Formula; Space group; System; Theory; Result
Fe2TaGe; Fm-3m; -; DFT-r2SCAN; softest optical mode frequency at q = 0 (negative if unstable) 186.0 cm-1
trigonal potassium hexahydridosilicate; -; -; PET-OMat-S+D3(BJ) (machine-learned potential); softest optical mode frequency at q = 0 (negative if unstable) 119.7 cm-1
BaIrNiCu; R3m; under biaxial strain of +1.6% in the (0001) plane; DFT-HSE06; softest optical mode frequency at q = 0 (negative if unstable) 42.38 cm-1
Al2In2PAs3; C2/m; under biaxial strain of +3.6% in the (001) plane; CHGNet 0.3.0 (machine-learned potential); softest optical mode frequency at q = 0 (negative if unstable) -234.7 cm-1
ZnFeSb; P4/nmm; on the lattice of CuFeSb; PET-OMat-S (machine-learned potential); softest optical mode frequency at q = 0 (negative if unstable) 91.79 cm-1
Li3Tl2Br5; C2/m; under biaxial strain of -0.5% in the (001) plane; DFT-r2SCAN; "softest optical mode frequency at q = 0 (negative if unstable) 29.17 cm-1; one-third of the trace of the high-frequency dielectric tensor 3.699; orientationally averaged refractive index in the long-wavelength limit 1.923"
LiAg2Sc3O6; C2/m; -; DFT-r2SCAN; "softest optical mode frequency at q = 0 (negative if unstable) 69.93 cm-1; one-third of the trace of the high-frequency dielectric tensor 4.568; orientationally averaged refractive index in the long-wavelength limit 2.137"
Al3PAs2; P3m1; under 6 GPa; DFT-PBEsol; "softest optical mode frequency at q = 0 (negative if unstable) 56.88 cm-1; κl,avg (300 K) 38.90 W m⁻¹ K⁻¹; in-plane (⊥ c) lattice thermal conductivity at room temperature 41.35 W m⁻¹ K⁻¹; c-axis κ_lat at room temperature 33.99 W m⁻¹ K⁻¹; orientation-averaged phonon thermal conductivity at room temperature for isotopically pure material 38.90 W m⁻¹ K⁻¹"